Calculated properties

At the HSE06 level, In2SnSe (Pmn21) (remark: doubtful: it includes the strain energy of another functional's geometry) shows an E − E(I-42d ordering) of 30.30 meV per atom. At the LDA level, CdSiAs2 (Cm) (remark: doubtful: it includes the strain energy of another functional's geometry) shows an E − E(I-42d ordering) of 160.5 meV per atom. At the r2SCAN level, Ta2Co2AlAs (Pmn21) shows an E − E(I-42d ordering) of 12.31 meV per atom. According to HSE06, AgGaSe2 (silver gallium diselenide) (P-4m2) (remark: doubtful: it includes the strain energy of another functional's geometry) has an E − E(I-42d ordering) of 33.39 meV per atom. According to HSE06, LiGaS2 (P-4m2) (remark: doubtful: it includes the strain energy of another functional's geometry) has an E − E(I-42d ordering) of 25.18 meV per atom. According to PET-OMat-S (machine-learned potential), AgInSe2 (silver indium diselenide) (Pmn21) has an E − E(I-42d ordering) of 55.90 meV per atom. According to HSE06, HgSnAs2 (Cm) (remark: doubtful: it includes the strain energy of another functional's geometry) has an E − E(I-42d ordering) of 60.94 meV per atom. At the LDA level, AgAlS2 (silver aluminum disulfide) (Aem2) (remark: doubtful: it includes the strain energy of another functional's geometry) shows an E − E(I-42d ordering) of 65.80 meV per atom. At the BEEF-vdW level, In2SnS (P1) (remark: doubtful: it includes the strain energy of another functional's geometry) shows an E − E(I-42d ordering) of 42.67 meV per atom. According to r2SCAN, ordered In0.5Al0.5Bi (Amm2) (remark: doubtful: it includes the strain energy of another functional's geometry) has an E − E(I-42d ordering) of 9.138 meV per atom. According to RPA@r2SCAN, CuAsN2 (Fdd2) (I-4 order) has an E − E(I-42d ordering) of -0.188 meV per atom. According to HSE06, Al2PSb (Fdd2) (I-4 order) has an E − E(I-42d ordering) of 0.000 meV per atom. According to CHGNet 0.3.0+D3(BJ) (machine-learned potential), CuAlS2 (Cm) has an E − E(I-42d ordering) of 46.66 meV per atom. At the HSE06 level, BeSiSb2 (Pmm2) (remark: doubtful: it includes the strain energy of another functional's geometry) shows an E − E(I-42d ordering) of 2.905 meV per atom. According to WC, CuAlTe2 (Pmm2) (remark: doubtful: it includes the strain energy of another functional's geometry) has an E − E(I-42d ordering) of 6.177 meV per atom. At the PBEsol level, ordered MgS0.5Te0.5 (Cm) (remark: doubtful: it relaxed to a cell whose proportions differ from the given one's by over 8%) shows an E − E(I-42d ordering) of 39.38 meV per atom. At the SOGGA11-X level, LiAlO2 (lithium metaaluminate) (I-42d) (I-4 order) shows an E − E(I-42d ordering) of 0.000 meV per atom. According to r2SCAN, Hf2Pt2GaBi (Cm) has an E − E(I-42d ordering) of -8.362 meV per atom. According to mBEEF, ZnSnAs2 (Ama2) (remark: doubtful: it includes the strain energy of another functional's geometry) has an E − E(I-42d ordering) of 22.34 meV per atom. According to r2SCAN-L, CuGaO2 (Pm) (remark: doubtful: it includes the strain energy of another functional's geometry) has an E − E(I-42d ordering) of 84.29 meV per atom. At the MACE-MPA-0 (machine-learned potential) level, ordered In0.5Ga0.5Bi (Pmm2) shows an E − E(I-42d ordering) of 3.155 meV per atom. At the OFR2 level, AgAlTe2 (silver aluminium telluride) (Amm2) (remark: doubtful: it includes the strain energy of another functional's geometry) shows an E − E(I-42d ordering) of 104.4 meV per atom. According to CAM-B3LYP, ordered Mg0.5Zn0.5Se (Aem2) (remark: doubtful: it includes the strain energy of another functional's geometry) has an E − E(I-42d ordering) of 0.127 meV per atom. According to r2SCAN, Ti2Pd2GaSb (Pmm2) has an E − E(I-42d ordering) of 16.23 meV per atom.